{"compound": "reaction Ru(C2H5)Cp(CO)2* + O* → Ru(CH3CH)Cp(CO)2* + OH* on Ru(0001) precovered with 7.5 O per nm²", "system": "1.59 nm² cell", "method": "r2SCAN+rVV10//rev-vdW-DF2", "remark": "the same calculation in rev-vdW-DF2 missed its lab check on clean surfaces' barriers; the clean surface's cell may differ in width", "energy of the transition state less that on the clean surface, both relative to the gas [eV]": 1.68}
{"compound": "HCOOH* dissociation into HCO* and OH* on Cl-precovered Mo(110) (8.9 Cl/nm²)", "system": "1.12 nm² cell", "method": "r2SCAN+rVV10//rev-vdW-DF2", "remark": "the same calculation in rev-vdW-DF2 missed its lab check on clean surfaces' barriers; the layer rearranges into a higher form than its reference, and a lower one may exist; it binds differently on the clean surface", "energy of the transition state less that on the clean surface, both relative to the gas [eV]": 2.08}
{"compound": "RhCl(PF₃)₂* dissociation into RhCl(PF₃)* and PF₃* on Si-precovered Rh(111) (10.2 Si/nm²)", "system": "1.57 nm² cell", "method": "r2SCAN+rVV10//rev-vdW-DF2", "remark": "the same calculation in rev-vdW-DF2 missed its lab check on clean surfaces' barriers; the surface itself rearranges; only an estimate, as no saddle converged; the slab's lower magnetic state isn't used; the clean surface's value is doubtful", "energy of the transition state less that on the clean surface, both relative to the gas [eV]": -0.01}